Simulation summary

At the r²SCAN+rVV10 level, lanthanum copper antimonide (La<sub>2</sub>CuSb<sub>4</sub>) in P-4m2, #115 shows a shortest Cu–Sb distance of 2.56 angstrom, a nearest-neighbour spacing d(Sb–Sb) of 3.12 angstrom and a shortest La–Cu distance of 3.22 angstrom.
According to r2SCAN meta-GGA, strontium gallium iridium oxide (Sr<sub>3</sub>GaIrO<sub>7</sub>) in Cm, #8 has a shortest Ir–O distance of 1.91 angstrom, a shortest Ga–O distance of 1.92 angstrom and a shortest Sr–O distance of 2.35 angstrom.
According to r²SCAN+rVV10, PbCa<sub>2</sub>GeCl<sub>8</sub> in P2/m, #10 has a shortest Ge–Cl distance of 2.67 angstrom, a shortest Ca–Cl distance of 2.73 angstrom and a shortest Pb–Cl distance of 2.86 angstrom.
According to r2SCAN meta-GGA, La3PdPt2Pb3 in P-62m has a shortest Pd–Pb distance of 2.88 angstrom, a shortest Pt–Pb distance of 3.00 angstrom and a shortest La–Pt distance of 3.17 angstrom.
According to r2SCAN meta-GGA, lithium americium oxide (Li<sub>2</sub>AmO<sub>3</sub>) in Cmmm, #65 has a shortest Li–O distance of 1.90 angstrom and a shortest Am–O distance of 2.21 angstrom.
According to r2SCAN meta-GGA, Mn<sub>2</sub>Pt<sub>8</sub>Zn intermetallic in C2/m, #12 has a shortest Mn–Pt distance of 2.69 angstrom, a shortest Pt–Zn distance of 2.71 angstrom and a nearest-neighbour spacing d(Pt–Pt) of 2.73 angstrom.
At the r2SCAN meta-GGA level, hafnium zinc phosphide (Hf<sub>2</sub>ZnP) in P2<sub>1</sub>/m, #11 shows a shortest Zn–P distance of 2.43 angstrom and a shortest Hf–P distance of 2.64 angstrom.
At the r2SCAN meta-GGA level, MgPd<sub>4</sub>Ag<sub>3</sub> intermetallic in I4/mmm, #139 shows a shortest Mg–Pd distance of 2.76 angstrom and a shortest Pd–Ag distance of 2.76 angstrom.